Simulation summary

According to r2SCAN+SOC, a Mg substitutional on Nb in Nb2GaC MAX phase (No. 194) (sublattice concentration 1/16) has a ΔE_sub of 1.43 eV.
At the OFR2 level, a Zr substitutional on Sc (site 2 of 4) in yttrium scandium indium nitride YSc4InN6 (No. 6) (sublattice concentration 1/16) shows a ΔE_sub of 0.08 eV.
At the r²SCAN level, a Li substitutional on Cd (site 1 of 5) in cadmium zinc sulfide Cd5ZnS6 (No. 6) (sublattice concentration 1/20) shows a ΔE_sub of 0.33 eV.
At the r²SCAN level, Ni substituting for Al in ZrPt3Al2 (P63/mmc) (1 in 12) (remark: doubtful) shows a ΔE_sub of 1.61 eV.
According to GGA-PBEsol, Ti substituting for Zr (14-fold site) in Zr3AlN (Cmcm) (1 in 18) has a ΔE_sub of 0.37 eV.
According to HSE, a Mo substitutional on Ti in 1T-TiSe2 (No. 164) (sublattice concentration 1/9) (remark: doubtful: it includes the strain energy of another functional's geometry) has a ΔE_sub of 2.61 eV.
According to BEEF-vdW, a Hf substitutional on Ta in intermetallic Ta3Ni (No. 223) (sublattice concentration 1/24) has a ΔE_sub of -0.07 eV.
According to DFT-LDA, an Al substitutional on Pb (next to 3 Se) in PbCdSeTe (No. 1) (sublattice concentration 1/9) (remark: doubtful: it includes the strain energy of another functional's geometry) has a ΔE_sub of 0.01 eV.
At the mBEEF level, Ge substituting for C (site 1 of 4) in SnSi7C8 (C2) (1 in 24) (remark: doubtful: it includes the strain energy of another functional's geometry) shows a ΔE_sub of 3.63 eV.
According to r2SCAN+D3(BJ), a Zn substitutional on Ga (site 1 of 3) in InGa5P4As2 (No. 21) (sublattice concentration 1/10) has a ΔE_sub of 0.90 eV.
According to GGA-PBEsol, Cd substituting for Sn in Ta3Sn (Pm-3n) (1 in 8) has a ΔE_sub of 1.57 eV.
At the vdW-DF-cx level, a S substitutional on Br (next to 6 K) in cesium potassium bromide CsK2Br3 (No. 164) (sublattice concentration 1/12) (remark: doubtful: it includes the strain energy of another functional's geometry) shows a ΔE_sub of 3.17 eV.
According to optB88-vdW, Ir substituting for Pt in LaPtAl (Pnma) (1 in 8) (remark: doubtful: it includes the strain energy of another functional's geometry) has a ΔE_sub of 0.68 eV.
At the PET-OMat-S+D3(BJ) (machine-learned potential) level, an Al substitutional on Ga (site 1 of 2) in ordered In0.5Ga0.5Se (No. 160) (sublattice concentration 1/8) shows a ΔE_sub of -0.23 eV.
At the r²SCAN level, a Sn substitutional on Fe in magnesium iron oxide MgFe2O4 (No. 10) (sublattice concentration 1/8) shows a ΔE_sub of 1.27 eV.
According to SevenNet-l3i5 (machine-learned potential), a Cl substitutional on Se (site 3 of 3) in tantalum palladium selenide Ta2PdSe6 (No. 12) (sublattice concentration 1/30) (remark: doubtful: it includes the strain energy of another functional's geometry) has a ΔE_sub of -0.34 eV.
At the r²SCAN level, a Te substitutional on P in In3GaPSb3 (No. 160) (sublattice concentration 1/4) shows a ΔE_sub of 0.04 eV.
At the HSE level, Pb substituting for Ga (site 2 of 2) in In2GeGa2Te5 (Cm) (1 in 6) shows a ΔE_sub of -0.25 eV.
According to HSE, Ge substituting for As in Sc3As2Se (C2/m) (1 in 10) has a ΔE_sub of 1.21 eV.
At the PET-MAD-S 1.6 (machine-learned potential) level, Lu substituting for Pt in A15 Nb3Pt (Pm-3n) (1 in 8) shows a ΔE_sub of 2.66 eV.
At the r2SCAN+D3(BJ) level, Li substituting for Zn (next to 1 S and 3 Se) in MgZnSSe (Cm) (1 in 8) shows a ΔE_sub of 0.59 eV.
According to GGA-PBEsol, a N substitutional on O in lithium uranium oxide Li6UO6 (No. 166) (sublattice concentration 1/24) has a ΔE_sub of 5.43 eV.
At the SevenNet-0 (machine-learned potential) level, a La substitutional on Ba in intermetallic Ba2SrGa (No. 123) (sublattice concentration 1/16) shows a ΔE_sub of -0.02 eV.
At the OFR2 level, Cd substituting for In (7-fold site) in Pt3In4 (R-3m) (1 in 16) (remark: doubtful: it includes the strain energy of another functional's geometry) shows a ΔE_sub of 0.44 eV.